Task: estimate the DFT (r2SCAN) result for Ta-doped rutile GeO2 (P42/mnm) with 4.17% of the Ge sites substituted (1.5×10²¹ cm⁻³) (non-SOC calculation, ordered array of neutral impurities, host at its undoped r2SCAN lattice constants) (remark: not checked against measurements; dopant states pin the Fermi level, so the carrier count is an estimate).
Answer: mean energy of the second-lowest majority-spin Ta d level in the conduction band (above the valence band edge) 4.72 eV, bottom of the second-lowest majority-spin Ta d level in the conduction band (above the valence band edge) 4.34 eV, top of the second-lowest majority-spin Ta d level in the conduction band (above the valence band edge) 5.04 eV, filling of the second-lowest majority-spin Ta d level in the conduction band 0.0 % and share on Ta of the second-lowest majority-spin Ta d level in the conduction band 60 %